First-principles data

According to B3LYP-D4/C-PCM with 12 explicit outer waters, the [WO3(C6H4O2)(H2O)]²⁻ anion in water (octahedral, singlet, ligand bound by 2 phenolic O; ligand, in any protonation state: catecholate) has a mean bond length from W to the ligand's phenolic O of 2.110 Å, a mean bond length from W to oxo of 1.790 Å, a mean bond length from W to water of 2.339 Å, a number of hydrogen bonds donated to the outer waters of 2 and a number of hydrogen bonds accepted from the outer waters of 8.